MS-B86bl gives orthorhombic ZrTi₄Pt (space group #65) (remark: doubtful: it includes the strain energy of another functional's geometry) an energy of mixing from Ti5Pt and Zr5Pt in the Cmmm structure of 8.318 meV/atom.